Simulation summary

With r2SCAN, we obtain for the La₃Si₂O(1 0 1) surface (C2/c, No. 15) a surface energy of 0.82 J/m2.